baddeleyite-type (P21/c) HfO2 with 3.12% of O sites left empty and no charge compensation of the vacancies (sharing the in-plane lattice of the polar phase's (111) film at +2% biaxial strain, in the orientation where its own energy is lowest, Hf32O62 computational cell) was studied in r2SCAN+rVV10 (remark: not checked against measurements), where its shortest edge of the pseudocubic cell equals 4.921 Å, its middle edge of the pseudocubic cell equals 5.088 Å and its longest edge of the pseudocubic cell equals 5.297 Å. monoclinic (P21/c) HfO2 with Ti on 12.5% of the cation sites (clamped to the polar phase's (001) plane at -2% biaxial strain, in its own lowest orientation, one quasi-random Hf28Ti4O64 cell) was studied in DFT (PBEsol) (remark: not checked against measurements), where its shortest edge of the pseudocubic cell equals 4.878 Å, its middle edge of the pseudocubic cell equals 5.104 Å and its longest edge of the pseudocubic cell equals 5.312 Å. Within DFT (PBEsol), antipolar orthorhombic (Pbca) ZrO2 doped with 6.25 cat.% Bi, charge-compensated by oxygen vacancies on 1.56% of the O sites (relaxed lattice parameters and positions (zero stress), one Zr30Bi2O63 SQS, no configurational averaging) (remark: not checked against measurements) is found to have a shortest edge of the pseudocubic cell of 5.037 Å, a middle edge of the pseudocubic cell of 5.107 Å and a longest edge of the pseudocubic cell of 5.275 Å. Within DFT (r2SCAN), antipolar orthorhombic (Pbca) ZrO2 doped with 6.25 cat.% Sc, charge-compensated by oxygen vacancies on 1.56% of the O sites (film constrained in plane to the (111) net of the polar phase, biaxially strained by -2%, own lowest-energy orientation, alloy modeled by one Zr30Sc2O63 SQS) (remark: not checked against measurements) is found to have a shortest edge of the pseudocubic cell of 5.021 Å, a middle edge of the pseudocubic cell of 5.071 Å and a longest edge of the pseudocubic cell of 5.223 Å.